Calculated properties

crystal & space group & case & method & remark & result & experiment \\
\hline
hcp nickel & - & +4.5% shear deformation between [1-100] and [11-20] & LDA & - & net spin moment 0.60 μB per atom & unstrained Ni (Fm-3m): saturation moment per atom = 0.6 μB (bulk value) \\
Ru3InSiGe & I4/mmm & - & PBEsol & - & softest optical mode frequency at q = 0 (negative if unstable) 23.73 cm-1 & - \\
intermetallic TaRuCo & P6_3/mmc & - & LDA & - & average DOS within approximately ±0.2 eV of the Fermi level 0.663 states/eV per atom & - \\
LaCoAl5 & P4/mmm & at 6 GPa & M11-L & doubtful: the run may have ended in a false, metastable or unconverged electronic or spin state & average DOS within approximately ±0.2 eV of the Fermi level 0.252 states/eV per atom & - \\
intermetallic V3Ni & Pm-3n & - & SevenNet-l3i5 (machine-learned potential) & - & formation energy from the elements -0.16 eV per atom & - \\
Ba2BeN2 & I4/mmm & +1.5% uniaxial strain along [100] & DD-RSH-CAM+SOC & - & calculated band gap 2.02 eV & - \\
rhombohedral graphite (carbon) & - & +1.12% shear deformation between [1-100] and [11-20] & GFN1-xTB (tight binding) & - & softest optical mode frequency at q = 0 (negative if unstable) 764.0 cm-1 & - \\
MgBeGeSiAs4 & I-4 & on the lattice of MnBeGeSiAs4 & PBEsol & - & softest optical mode frequency at q = 0 (negative if unstable) 74.30 cm-1 & - \\
CrB-type yttrium monosilicide & Cmcm & uniaxial strain ε = +0.8% along [100] & LDA & - & average DOS within approximately ±0.2 eV of the Fermi level 0.525 states/eV per atom; average Fermi velocity 4.337 10⁵ m/s; strain energy 0.596 meV per atom; uniaxial stress (tension positive) 1.175 GPa & - \\
intermetallic ZrPd5Ga & P4/mmm & - & SCAN+rVV10 & - & formation energy from the elements -0.79 eV per atom & - \\
magnesium yttrium selenide MgY4Se7 & Cm & uniaxial strain ε = +1% along [010] & PBEsol & doubtful & total (electronic + ionic) dielectric constant 20.6 & - \\
NaCaMgInBr6 & R3 & - & r2SCAN & - & softest optical mode frequency at q = 0 (negative if unstable) 34.32 cm-1; mean electronic dielectric constant ε∞ 3.434; isotropically averaged refractive index n(λ → ∞) 1.853; extraordinary minus ordinary refractive index -0.038 & - \\